a-SiO₂ with OH coverage of 4.1 nm⁻², C atom (in a molecule with no bond to the surface; bonded to H and 2 N; C-N 1.32 to 1.36 Å) of intact adsorbed 1,2,4-triazole, coverage 0.69 × 10¹⁴ cm⁻² / r2SCAN ΔSCF on r2SCAN+rVV10 geometries (remark: not checked against measurements; one small patch, and a learned potential made the glass; the surface is metastable, as it has a lower form) / core-level C 1s binding-energy shift (relative to C bonded to H and 2 N in gaseous triazole, 1.32 and 1.36 Å from its heavy neighbours) 0.23 eV / initial-state part of the C 1s shift (relative to C bonded to H and 2 N in gaseous triazole, 1.32 and 1.36 Å from its heavy neighbours) 1.06 eV / final-state (screening) part of the C 1s shift (relative to C bonded to H and 2 N in gaseous triazole, 1.32 and 1.36 Å from its heavy neighbours) -0.83 eV
corundum (alumina), C dopant on an Al site next to a Mg dopant on an Al site (CAl–MgAl), charge 0, atom: C with 3 O at 1.28 to 1.32 Å, part of the defect / PBEsol ΔSCF on r2SCAN geometries (remark: such values missed their lab check; less sure, as charge may have moved towards the hole) / C 1s core-level shift with respect to C_Al in the +1 charge state -0.43 eV
hydroxylated monoclinic HfO2(-111), with 2.3 terminal OH and 2.3 bridging OH per nm², C atom (in C6H6N; bonded to H and 2 C; one of 5 alike) of the adsorbed product of the step OH* + aniline → NHPh* + H2O, coverage 0.76 per nm² / PBEsol ΔSCF on r2SCAN+rVV10 geometries (remark: not checked against measurements; the product may have lower forms) / core-level C 1s binding-energy shift (relative to C bonded to H and 2 C in gaseous aniline, 1.39 and 1.40 Å from its heavy neighbours) -0.66 eV